thermal ALD of Cu on Cu(111) from Cu(P(CH3)3)(acac), then CH3CH(CH3)OH, doses: 10 Pa for 2 s then 100 Pa for 10 s, with 5 s purges, acac: acetylacetonate
functional: a mean-field microkinetic model on rev-vdW-DF2 (worse than guessing on published processes)
remark: this model missed its lab check; the model has no sink for the precursor's carbon, so any that stays limits growth; no growth of Cu, with solid C favoured; that may be false, as this functional puts deposition too far uphill; a gap in growth may be false, as a full layer can jam in the model
net Cu growth per cycle (300 °C): 0.00 atoms/nm²
net Cu growth per cycle (400 °C): 0.00 atoms/nm²